First-principles data

Calculations on a slab model of the (311) surface of AuGe₂ (about 8 Å thick) with DFT (PBEsol) yield a unit-cell parameter a of 4.390 Å, a cell parameter along the b axis of 14.56 Å, a nearest-neighbor distance averaged over all atoms of 2.584 Å and a vertical height h between the lowest and highest atoms of 6.038 Å.

With DFT (r2SCAN), we obtain for As substituting for Ge in Ti2Ta2Si3Ge in Pm (1 in 4) a unit-cell parameter a of 4.682 Å, a cell parameter along the b axis of 3.527 Å, a length of lattice vector c of 7.572 Å, a ⟨d⟩ from the doped site to its 8 NNs of 2.762 Å and a relative change in volume per atom of -0.060 %.

With PBE+D3(BJ), we obtain for the Sc_Ti defect in 1T-TiSe₂ (under -3.6% of biaxial strain in the (0001) plane, 1 in 9) a unit-cell parameter a of 3.357 Å, a length of lattice vector c of 6.021 Å, a ⟨d⟩ from the doped site to its 6 NNs of 2.590 Å and a relative change in volume per atom of 0.369 %.

With DFT (r2SCAN), we obtain for the Ge_Sb defect (5-fold site) in LaPd₂Sb₂ in P4/nmm (12.5% Ge) a unit-cell parameter a of 4.659 Å, a length of lattice vector c of 10.41 Å, a ⟨d⟩ from the doped site to its 5 NNs of 2.492 Å and a relative change in volume per atom of -1.673 %.

Calculations on Cl substituting for O in LaOH in P4/nmm (1 in 8) with DFT (PBE) yield a unit-cell parameter a of 8.250 Å, a length of lattice vector c of 5.834 Å, a ⟨d⟩ from the doped site to its 4 NNs of 2.811 Å and a relative change in volume per atom of 5.648 %.

With DFT (PBE), we obtain for Ta₂W₂Mo in I4mm (under +3% of biaxial strain in the (001) plane) a unit-cell parameter a of 3.319 Å and a length of lattice vector c of 15.79 Å.

Calculations on the C_Ge defect in zinc-blende Si₀.₅Ge₀.₅ in F4̄3m (12.5% C) with DFT (PBEsol) yield a unit-cell parameter a of 5.411 Å, a ⟨d⟩ from the doped site to its 4 NNs of 2.072 Å and a relative change in volume per atom of -7.679 %.

Calculations on ordered Cd₀.₂₅Zn₀.₇₅S in P3m1 with DFT (PBEsol) yield a unit-cell parameter a of 3.858 Å and a length of lattice vector c of 25.49 Å.

Calculations on ThRu₂B₂ in Fddd with DFT (r2SCAN) yield a unit-cell parameter a of 6.525 Å, a cell parameter along the b axis of 9.021 Å and a length of lattice vector c of 10.10 Å.

With DFT (PBE), we obtain for the Cu_Ni defect in Ni₂AgSn in Fm3̄m (1 in 16) a unit-cell parameter a of 6.202 Å, a ⟨d⟩ from the doped site to its 8 NNs of 2.705 Å and a relative change in volume per atom of 0.466 %.

Calculations on N substituting for C (next to 3 Nb and 3 Ti) in TiNb3Al2C2 in P3m1 (1 in 8) with DFT (PBE) yield a unit-cell parameter a of 3.088 Å, a length of lattice vector c of 13.93 Å, a ⟨d⟩ from the doped site to its 6 NNs of 2.147 Å and a relative change in volume per atom of -0.457 %.

With DFT (PBE), we obtain for the Ge_As defect in Sr₂AsH in P4/mmm (under -1% of biaxial strain in the (001) plane (on the ordered crystal's own axes), 1 in 8) a unit-cell parameter a of 5.045 Å, a length of lattice vector c of 4.093 Å, a ⟨d⟩ from the doped site to its 8 NNs of 3.250 Å and a relative change in volume per atom of -0.825 %.